Computed values

tetragonal ZnAg₂SiSe₄ (No. 82) by r2SCAN => gap slope with pressure 52.9 meV/GPa, computed gap slope with log volume -3.05 eV, computed least direct gap slope with log volume -2.89 eV, hydrostatic bulk modulus 57.6 GPa
PrCrO4 (I41/amd) by r2SCAN+U (remark: 4f levels left out; 4f moments left out) => gap slope with pressure 0.8 meV/GPa, computed gap slope with log volume -0.10 eV, computed least direct gap slope with log volume -0.10 eV, log moment slope with log volume 0.19, hydrostatic bulk modulus 119 GPa
Si2Te3S (Cm) by r2SCAN+rVV10 => gap slope with pressure -310 meV/GPa, computed gap slope with log volume 3.16 eV, computed least direct gap slope with log volume 2.06 eV, hydrostatic bulk modulus 10.2 GPa
Ba6Bi2AsP (P21/c) by r2SCAN+rVV10 => gap slope with pressure 13.3 meV/GPa, computed gap slope with log volume -0.37 eV, computed least direct gap slope with log volume -0.37 eV, hydrostatic bulk modulus 27.5 GPa
monoclinic AlAgP₂S₆ (No. 5) by r2SCAN+rVV10 => gap slope with pressure 0.9 meV/GPa, computed gap slope with log volume -0.03 eV, computed least direct gap slope with log volume -1.03 eV, hydrostatic bulk modulus 27.6 GPa
tetragonal TiZrSr₂O₆ (No. 87) by r2SCAN => gap slope with pressure 22.8 meV/GPa, computed gap slope with log volume -3.87 eV, computed least direct gap slope with log volume -4.02 eV, hydrostatic bulk modulus 170 GPa
rhombohedral PdSrCl₆ (No. 166) by r2SCAN+rVV10 => gap slope with pressure -117 meV/GPa, computed gap slope with log volume 1.84 eV, computed least direct gap slope with log volume 2.06 eV, hydrostatic bulk modulus 15.7 GPa
tetragonal AlCd₂AgSe₄ (No. 121) by r2SCAN+rVV10 => gap slope with pressure 45.6 meV/GPa, computed gap slope with log volume -2.62 eV, computed least direct gap slope with log volume -2.62 eV, hydrostatic bulk modulus 57.4 GPa
triclinic samarium selenite (No. 2) by r2SCAN (remark: 4f levels left out) => gap slope with pressure -30.4 meV/GPa, computed gap slope with log volume 1.15 eV, computed least direct gap slope with log volume 0.86 eV, hydrostatic bulk modulus 37.7 GPa
rhombohedral CoSr₃NaO₆ (No. 167) by r2SCAN+U => gap slope with pressure -4.7 meV/GPa, computed gap slope with log volume 0.49 eV, computed least direct gap slope with log volume 0.18 eV, log moment slope with log volume 0.60, hydrostatic bulk modulus 103 GPa
orthorhombic zinc silicon nitride (No. 33) by r2SCAN => gap slope with pressure 38.9 meV/GPa, computed gap slope with log volume -8.33 eV, computed least direct gap slope with log volume -7.14 eV, hydrostatic bulk modulus 214 GPa
Ca2HfO4 (Pbam) by r2SCAN => gap slope with pressure 8.0 meV/GPa, computed gap slope with log volume -1.08 eV, computed least direct gap slope with log volume -1.08 eV, hydrostatic bulk modulus 135 GPa
tetragonal CuNaSe (No. 129) by r2SCAN => gap slope with pressure 67.1 meV/GPa, computed gap slope with log volume -3.09 eV, computed least direct gap slope with log volume -3.09 eV, hydrostatic bulk modulus 46.1 GPa
monoclinic TaScCa₂N₄ (No. 10) by r2SCAN => gap slope with pressure -9.0 meV/GPa, computed gap slope with log volume 1.63 eV, computed least direct gap slope with log volume 1.63 eV, hydrostatic bulk modulus 182 GPa
cubic ZrGeF₆ (No. 225) by r2SCAN => gap slope with pressure -124 meV/GPa, computed gap slope with log volume 7.95 eV, computed least direct gap slope with log volume 7.95 eV, hydrostatic bulk modulus 64.0 GPa
triclinic Cr₃Mg₂O₈ (No. 2) by r2SCAN+U => gap slope with pressure -6.6 meV/GPa, computed gap slope with log volume 0.89 eV, computed least direct gap slope with log volume -0.05 eV, log moment slope with log volume 0.41, hydrostatic bulk modulus 134 GPa